Li3Pb2Cl7 in C2/m by r2SCAN+rVV10 -> formation energy -1.78 eV/atom
Cs2As3 in Fmmm by r2SCAN+rVV10 -> volume 38.9 Å³/atom
LiTi2Ni3Bi3 in P3m1, temperature: 300 by Boltzmann equation in PET-OMat (on a structure that the potential relaxed and DFT didn't) -> mean lattice thermal conductivity at 300 K by the Boltzmann equation in a learned potential 7.50 W/(m K), lattice thermal conductivity in its best direction at 300 K by the Boltzmann equation in a learned potential 8.00 W/(m K), lattice thermal conductivity in its worst direction at 300 K by the Boltzmann equation in a learned potential 6.40 W/(m K), ratio of the best direction's lattice thermal conductivity to the worst's at 300 K by the Boltzmann equation in a learned potential 1.25, mean lattice thermal conductivity with one isotope of each element at 300 K by the Boltzmann equation in a learned potential 7.50 W/(m K), mean width of the phonons, as a share of their frequency, at 300 K by the Boltzmann equation in a learned potential 1.5 %
zinc-blende ZnSe by HSE06 -> formation energy -0.88 eV/atom; vs observed: formation enthalpy -164.5 kJ/mol, or -0.8525 eV/atom (α, 298.15 K, vapour pressure)
Ca2GaSeBr5 in P3m1 by r2SCAN -> electronic permittivity by r2SCAN 3.72
Cu2BeAl in Fm-3m by r2SCAN, for the best-conducting or the mean polarisation -> energy of the lowest plasmon for the best-conducting or the mean polarisation 1.86 eV
Sb4O5 in I-4m2 by r2SCAN with independent particles and HSE06's gap, at long wavelengths -> long-wave birefringence by independent particles 0.004, long-wave refractive index by independent particles 2.14
Ti2TaB4 in Pmm2 by PBEsol -> phonon-limited resistivity at 300 K 9.6 μΩ cm